Simulation summary

an isolated system of one neutral chromium atom and one neutral rhenium atom (head-on impact, CM-frame energies, lowest electronic state obtained) was studied in scalar-relativistic CCSD(T) (remark: not checked against measurements; lacks spin-orbit coupling, which matters here; less sure, as one determinant describes the pair poorly), where its distance of closest approach r0 at E = 1 eV equals 1.658 Å and its distance of closest approach r0 at E = 3 eV equals 1.560 Å.

Within scalar-relativistic Hartree-Fock, an isolated system of one neutral hydrogen atom and one neutral molybdenum atom (head-on impact, CM-frame energies, lowest electronic state obtained) (remark: not checked against measurements) is found to have a distance of closest approach r0 at E = 1000 eV of 0.1851 Å and a distance of closest approach r0 at E = 3000 eV of 0.0986 Å.

an isolated system of one neutral tellurium atom and one neutral osmium atom (head-on impact, CM-frame energies, lowest electronic state obtained) was studied in scalar-relativistic Hartree-Fock (remark: not checked against measurements; lacks spin-orbit coupling, which matters here), where its distance of closest approach r0 at E = 1 eV equals 2.088 Å, its distance of closest approach r0 at E = 3 eV equals 1.993 Å, its distance of closest approach r0 at E = 10 eV equals 1.796 Å, its distance of closest approach r0 at E = 30 eV equals 1.566 Å and its distance of closest approach r0 at E = 100 eV equals 1.277 Å.

an isolated system of one neutral potassium atom and one neutral antimony atom (head-on impact, CM-frame energies, lowest electronic state obtained) was studied in scalar-relativistic Hartree-Fock (remark: not checked against measurements), where its distance of closest approach r0 at E = 1000 eV equals 0.603 Å and its distance of closest approach r0 at E = 3000 eV equals 0.4078 Å.

Within scalar-relativistic ωB97M-V, an isolated system of one neutral tin atom and one neutral hafnium atom (head-on impact, CM-frame energies, lowest electronic state obtained) (remark: not checked against measurements) is found to have a distance of closest approach r0 at E = 300 eV of 0.979 Å, a distance of closest approach r0 at E = 1000 eV of 0.735 Å and a distance of closest approach r0 at E = 3000 eV of 0.541 Å.

an isolated pair of neutral O and La atoms (lowest electronic state found, head-on collision, by centre-of-mass energy) was studied in scalar-relativistic PBE0 (remark: not checked against measurements), where its distance of closest approach r0 at E = 1000 eV equals 0.4753 Å.

an isolated system of one neutral magnesium atom and one neutral lead atom (head-on impact, CM-frame energies, lowest electronic state obtained) was studied in scalar-relativistic PBE0 (remark: not checked against measurements), where its distance of closest approach r0 at E = 300 eV equals 0.811 Å, its distance of closest approach r0 at E = 1000 eV equals 0.566 Å and its distance of closest approach r0 at E = 3000 eV equals 0.3917 Å.

Within scalar-relativistic CCSD(T), an isolated system of one neutral aluminum atom and one neutral niobium atom (head-on impact, CM-frame energies, lowest electronic state obtained) (remark: not checked against measurements; less sure, as one determinant describes the pair poorly) is found to have a distance of closest approach r0 at E = 1 eV of 1.917 Å, a distance of closest approach r0 at E = 3 eV of 1.768 Å, a distance of closest approach r0 at E = 10 eV of 1.542 Å, a distance of closest approach r0 at E = 300 eV of 0.740 Å and a distance of closest approach r0 at E = 1000 eV of 0.510 Å.

Within scalar-relativistic r2SCAN, an isolated system of one neutral gallium atom and one neutral arsenic atom (head-on impact, CM-frame energies, lowest electronic state obtained) (remark: not checked against measurements) is found to have a distance of closest approach r0 at E = 1000 eV of 0.581 Å and a distance of closest approach r0 at E = 3000 eV of 0.4047 Å.

Within scalar-relativistic Hartree-Fock, an isolated system of one neutral sodium atom and one neutral antimony atom (head-on impact, CM-frame energies, lowest electronic state obtained) (remark: not checked against measurements) is found to have a distance of closest approach r0 at E = 1 eV of 2.311 Å, a distance of closest approach r0 at E = 3 eV of 2.043 Å, a distance of closest approach r0 at E = 10 eV of 1.646 Å, a distance of closest approach r0 at E = 30 eV of 1.298 Å, a distance of closest approach r0 at E = 100 eV of 1.002 Å and a distance of closest approach r0 at E = 300 eV of 0.760 Å.

Within scalar-relativistic MP2, an isolated system of one neutral zirconium atom and one neutral palladium atom (head-on impact, CM-frame energies, lowest electronic state obtained) (remark: not checked against measurements) is found to have a distance of closest approach r0 at E = 1 eV of 1.733 Å, a distance of closest approach r0 at E = 3 eV of 1.673 Å, a distance of closest approach r0 at E = 10 eV of 1.543 Å, a distance of closest approach r0 at E = 30 eV of 1.366 Å, a distance of closest approach r0 at E = 100 eV of 1.128 Å and a distance of closest approach r0 at E = 300 eV of 0.910 Å.

Within scalar-relativistic LDA, an isolated system of one neutral manganese atom and one neutral silver atom (head-on impact, CM-frame energies, lowest electronic state obtained) (remark: not checked against measurements) is found to have a distance of closest approach r0 at E = 1 eV of 1.862 Å, a distance of closest approach r0 at E = 3 eV of 1.752 Å, a distance of closest approach r0 at E = 10 eV of 1.557 Å, a distance of closest approach r0 at E = 30 eV of 1.322 Å, a distance of closest approach r0 at E = 100 eV of 1.047 Å and a distance of closest approach r0 at E = 300 eV of 0.816 Å.

Within scalar-relativistic PBE0, an isolated system of one neutral boron atom and one neutral palladium atom (head-on impact, CM-frame energies, lowest electronic state obtained) (remark: not checked against measurements) is found to have a distance of closest approach r0 at E = 1000 eV of 0.3848 Å and a distance of closest approach r0 at E = 3000 eV of 0.2449 Å.

Within scalar-relativistic Hartree-Fock, an isolated pair of neutral Ge and Xe atoms (lowest electronic state found, head-on collision, by centre-of-mass energy) (remark: not checked against measurements) is found to have a distance of closest approach r0 at E = 1 eV of 2.550 Å, a distance of closest approach r0 at E = 3 eV of 2.209 Å, a distance of closest approach r0 at E = 10 eV of 1.847 Å, a distance of closest approach r0 at E = 30 eV of 1.525 Å, a distance of closest approach r0 at E = 100 eV of 1.183 Å and a distance of closest approach r0 at E = 300 eV of 0.914 Å.

an isolated pair of neutral Mg and La atoms (lowest electronic state found, head-on collision, by centre-of-mass energy) was studied in scalar-relativistic PBE0 (remark: not checked against measurements), where its distance of closest approach r0 at E = 1000 eV equals 0.538 Å and its distance of closest approach r0 at E = 3000 eV equals 0.3623 Å.

Within scalar-relativistic ωB97M-V, an isolated system of one neutral nitrogen atom and one neutral titanium atom (head-on impact, CM-frame energies, lowest electronic state obtained) (remark: not checked against measurements) is found to have a distance of closest approach r0 at E = 1000 eV of 0.3446 Å and a distance of closest approach r0 at E = 3000 eV of 0.2118 Å.

an isolated pair of neutral Li and Sr atoms (lowest electronic state found, head-on collision, by centre-of-mass energy) was studied in scalar-relativistic ωB97M-V (remark: not checked against measurements), where its distance of closest approach r0 at E = 1000 eV equals 0.3025 Å and its distance of closest approach r0 at E = 3000 eV equals 0.1744 Å.

an isolated system of one neutral silver atom and one neutral bismuth atom (head-on impact, CM-frame energies, lowest electronic state obtained) was studied in scalar-relativistic ωB97M-V (remark: not checked against measurements; lacks spin-orbit coupling, which matters here), where its distance of closest approach r0 at E = 1 eV equals 2.108 Å, its distance of closest approach r0 at E = 3 eV equals 1.993 Å, its distance of closest approach r0 at E = 10 eV equals 1.789 Å, its distance of closest approach r0 at E = 30 eV equals 1.557 Å and its distance of closest approach r0 at E = 100 eV equals 1.282 Å.

Within scalar-relativistic ωB97M-V, an isolated pair of neutral C and Y atoms (lowest electronic state found, head-on collision, by centre-of-mass energy) (remark: not checked against measurements) is found to have a distance of closest approach r0 at E = 1 eV of 1.433 Å, a distance of closest approach r0 at E = 3 eV of 1.364 Å, a distance of closest approach r0 at E = 10 eV of 1.221 Å, a distance of closest approach r0 at E = 30 eV of 1.041 Å, a distance of closest approach r0 at E = 100 eV of 0.818 Å and a distance of closest approach r0 at E = 300 eV of 0.603 Å.

Within scalar-relativistic CCSD(T), an isolated system of one neutral selenium atom and one neutral silver atom (head-on impact, CM-frame energies, lowest electronic state obtained) (remark: not checked against measurements) is found to have a distance of closest approach r0 at E = 1000 eV of 0.647 Å and a distance of closest approach r0 at E = 3000 eV of 0.4631 Å.

Within scalar-relativistic LDA, an isolated pair of neutral C and Co atoms (lowest electronic state found, head-on collision, by centre-of-mass energy) (remark: not checked against measurements) is found to have a distance of closest approach r0 at E = 1000 eV of 0.3374 Å and a distance of closest approach r0 at E = 3000 eV of 0.2095 Å.

Within scalar-relativistic CCSD(T), an isolated pair of neutral Cr and Ni atoms (lowest electronic state found, head-on collision, by centre-of-mass energy) (remark: not checked against measurements; less sure, as one determinant describes the pair poorly) is found to have a distance of closest approach r0 at E = 1 eV of 1.677 Å, a distance of closest approach r0 at E = 3 eV of 1.549 Å and a distance of closest approach r0 at E = 10 eV of 1.354 Å.

Within scalar-relativistic MP2, an isolated neutral Al–Al atom pair (head-on impact, CM-frame energies, lowest electronic state obtained) (remark: not checked against measurements) is found to have a distance of closest approach r0 at E = 1000 eV of 0.3669 Å and a distance of closest approach r0 at E = 3000 eV of 0.2257 Å.

Within scalar-relativistic LDA, an isolated system of one neutral nitrogen atom and one neutral gallium atom (head-on impact, CM-frame energies, lowest electronic state obtained) (remark: not checked against measurements) is found to have a distance of closest approach r0 at E = 1000 eV of 0.3788 Å and a distance of closest approach r0 at E = 3000 eV of 0.2352 Å.